Calculated properties

compound & space group & system & method & computed smallest direct gap [eV] \\
\hline
trigonal CdZn$_{2}$Se$_{3}$ & P3m1 & (11$\bar{2}$0) face, thickness t = 8.2 Å & PBE0@PBE & 3.278 \\
CdZn3Te4 & Cm & (010) surface, 8.7 Å film & HISS+SOC & 2.677 \\
P2S3 & Pmn21 & sheet, 3 layers & HSE06+D3 & 3.472 \\
monoclinic PbSn$_{5}$Se$_{6}$ & C2/m & (0 1 0) face, thickness t = 12.7 Å & HSE06 hybrid DFT & 1.157 \\
tetragonal Ga$_{2}$AlNP$_{2}$ & I$\bar{4}$m2 & (1 0 0) face, thickness t = 5.5 Å & r²SCAN+D3(BJ) & 0.856 \\
SrCaGe & P4/nmm & (100) surface, 22.0 Å film & TASK & 1.321 \\
Fr2SnI4 & I4/mmm & (100) surface, 12.3 Å film & HISS & 2.116 \\
monoclinic SrSeO$_{3}$ & P2$_{1}$/m & (1 0 0) face, thickness t = 12.6 Å & DFT (PBEsol) & 3.782 \\
RbSbS2 & P-1 & - & r²SCAN-L & 2.144 \\
tetragonal B$_{4}$CO$_{4}$ & I$\bar{4}$ & (1 1 0) face, thickness t = 4.0 Å & HISS & 6.329 \\
LaCN$_{2}$F & - & (110) surface slab, with a thickness of about 13 Å, orientation given in the ordered crystal's own axes & DFT (PBEsol) & 3.054 \\
monoclinic Hf$_{2}$Pt$_{3}$S$_{7}$Se$_{3}$ & Cm & - & HSEsol+SOC & 1.238 \\
trigonal Al$_{2}$AsSb & P3m1 & (11$\bar{2}$0) face, thickness t = 10.4 Å & r²SCAN+D3(BJ)+SOC & 1.509 \\
monoclinic Sb$_{4}$STe$_{5}$ & Cm & free-standing 2D crystal, number of layers: 1 & DFT-LDA & 0.883 \\
RhSbSe4 & C2/m & sheet, 4 layers & r2SCAN meta-GGA & 1.146 \\
monoclinic Ga$_{3}$BNAs$_{3}$ & Cm & (0 1 0) face, thickness t = 3.7 Å & HSE06 hybrid DFT & 2.700 \\